Simulation summary

* Cs$_{2}$WOBr$_{3}$Cl$_{2}$ (space group Fmm2): SCAN+rVV10 (remark: doubtful: it includes the strain energy of another functional's geometry) ΔH$_{mix}$ relative to Cs$_{2}$WOBr$_{5}$ (I4mm) and Cs$_{2}$WOCl$_{5}$ (I4mm) 4.174 meV per atom
* Cs2WOBrCl4 (space group I4mm): AM05 (remark: doubtful: it includes the strain energy of another functional's geometry) ΔH$_{mix}$ relative to Cs$_{2}$WOBr$_{5}$ (I4mm) and Cs$_{2}$WOCl$_{5}$ (I4mm) 2.974 meV per atom
* Cs$_{2}$WOBr$_{2}$Cl$_{3}$ (space group Fmm2): PBEsol ΔH$_{mix}$ relative to Cs$_{2}$WOBr$_{5}$ (I4mm) and Cs$_{2}$WOCl$_{5}$ (I4mm) 1.496 meV per atom